Calculated properties

| Formula | Space group | Case | Functional | Remark | Isotropic ⁷⁵As hyperfine coupling a [MHz] | Axial ⁷⁵As hyperfine coupling b (A∥ = a + 2b) [MHz] |
|---|---|---|---|---|---|---|
| zinc-blende GaAs | F4̄3m | Pd-on-Ga substitution (Pd_{Ga}), charge -1, spin 1, about C3v symmetry, nucleus: As with 3 Ga at 2.42 to 2.45 Å and 1 Pd at 2.44 Å, 2.44 Å from the atom with the most spin, mean of 3 alike | DD-PBE0 on HSE06 geometries | the ground state is unsure; sensitive to the k-mesh; the isotropic part lacks core polarization | 123 | 31.3 |